Simulation summary

We ran r²SCAN+rVV10 on monoclinic (NO$_2$)$_2$(S$_3$O$_{10}$) in Cc, no. 9 and found that its electrons per atom (filled shells, N 2p) is 2.2, its band centre from the valence band top (filled shells, N 2p) is -11.10 eV, its electrons per atom (filled shells, S 3p) is 1.4, its band centre from the valence band top (filled shells, S 3p) is -6.23 eV, its electrons per atom (filled shells, O 2p) is 4.5 and its band centre from the valence band top (filled shells, O 2p) is -3.82 eV.
We ran r²SCAN+rVV10 on Na2TlAgCl6 in #146 and found that its electrons per atom (filled shells, Tl 6s) is 1.1, its band centre from the valence band top (filled shells, Tl 6s) is -6.45 eV, its electrons per atom (filled shells, Tl 6p) is 1.3, its electrons per atom (filled shells, Ag 4d) is 9.9, its band centre from the valence band top (filled shells, Ag 4d) is -1.71 eV and its electrons per atom (filled shells, Cl 3p) is 5.5.
We ran r2SCAN on monoclinic Cu$_2$GaSeS$_2$ in Cc, no. 9 and found that its electrons per atom (filled shells, Cu 3d) is 9.6, its band centre from the Fermi level (filled shells, Cu 3d) is -2.19 eV, its electrons per atom (filled shells, Ga 4s) is 1.0, its band centre from the Fermi level (filled shells, Ga 4s) is -7.93 eV, its electrons per atom (filled shells, Ga 4p) is 1.7 and its electrons per atom (filled shells, Se 4p) is 4.6.
When La4Mg7Si6 in C2/m is calculated with r2SCAN, the electrons per atom (filled shells, La 5d) is 2.4, the band centre from the Fermi level (filled shells, La 5d) is -2.32 eV, the electrons per atom (filled shells, La 4f) is 0.2, the band centre from the Fermi level (filled shells, La 4f) is -1.56 eV, the electrons per atom (filled shells, Si 3p) is 3.7 and the band centre from the Fermi level (filled shells, Si 3p) is -2.21 eV.
When hexagonal Hf$_2$TaInC$_2$ in P6$_3$/mmc, no. 194 is calculated with r2SCAN, the electrons per atom (filled shells, Hf 5d) is 3.0, the band centre from the Fermi level (filled shells, Hf 5d) is -3.39 eV, the electrons per atom (filled shells, Ta 5d) is 3.7, the electrons per atom (filled shells, In 5s) is 1.1, the band centre from the Fermi level (filled shells, In 5s) is -5.69 eV and the electrons per atom (filled shells, In 5p) is 2.2.
We ran r2SCAN on Y2C3 in I-43d and found that its electrons per atom (filled shells, Y 4d) is 2.0, its band centre from the Fermi level (filled shells, Y 4d) is -3.35 eV, its electrons per atom (filled shells, C 2p) is 3.1 and its band centre from the Fermi level (filled shells, C 2p) is -4.90 eV.
We ran r2SCAN on monoclinic Sc$_2$W$_2$C$_3$ in C2/m, no. 12 and found that its electrons per atom (filled shells, Sc 3d) is 1.8, its band centre from the Fermi level (filled shells, Sc 3d) is -2.83 eV, its electrons per atom (filled shells, W 5d) is 4.7, its band centre from the Fermi level (filled shells, W 5d) is -3.62 eV, its electrons per atom (filled shells, C 2p) is 3.3 and its band centre from the Fermi level (filled shells, C 2p) is -4.03 eV.
We ran r²SCAN+rVV10 on trigonal KCdRuCl$_6$ in P312, no. 149 and found that its electrons per atom (filled shells, Cl 3p) is 5.5 and its band centre from the valence band top (filled shells, Cl 3p) is -3.21 eV.